According to PBEsol, the (101) surface of Mn2Co4Ga2C (I4/mmm) (16.8 Å film) has a N(E) within ~0.2 eV of E_F of 0.737 states/eV per atom, a spin polarisation in the vicinity of the Fermi level of -16.00 % and a maximum spin magnetic moment on a single atom of 2.771 μB.
According to PBEsol, a neutral Ru-on-Pt antisite in CaRuPtSi2 (I-4m2) (25-atom simulation cell) has a N(E) within ~0.4 eV of E_F of 0.389 states/eV per atom.
At the r2SCAN level, As at the Si position in WSi (P4/nmm) (1/16 substitution) shows a N(E) within ~0.4 eV of E_F of 0.278 states/eV per atom.
According to PBEsol, the Fe3Si4 (001) surface (C2/m) (8.9 Å thick layer) has a surface energy per unit area of 1.90 J/m2.
At the PBEsol level, the ordered ZnSe0.6Te0.4 (11-20) surface (R3m) (4.1 Å thick layer) shows a theoretical band gap E_g of 2.41 eV.
At the PBEsol level, cubic niobium-tin shows a N(E) within ~0.4 eV of E_F of 1.165 states/eV per atom.
According to HSE06, CsK3Sc2In2O8 (C2/m) has a crystallographic density D_x of 4.862 g/cm³, a mean nearest-neighbour (NN) spacing of 2.334 angstrom, an a of 11.42 angstrom, a cell length b of 6.580 angstrom, a lattice parameter c of 7.373 angstrom and a conventional unit-cell parameter β of 120.6 degrees.
At the r2SCAN level, the (110) surface of Zr3InC (C2/m) (8.4 Å film) shows a work function of 3.40 eV.
According to LDA, the InSbO3 (11-20) surface (R3m) (8.9 Å thick layer) has an ionization potential (IP) of 7.11 eV.
According to r2SCAN, RuSeTe (P213) has a volume per atom of 20.0 Å3/atom.
At the TASK level, NbPt12Zn3 (P4/mmm) shows a N(E) within ~0.4 eV of E_F of 0.614 states/eV per atom.
According to r2SCAN, the CsRbTlBi (010) surface (Imm2) (12.5 Å thick layer) has a surface energy per unit area of 0.20 J/m2.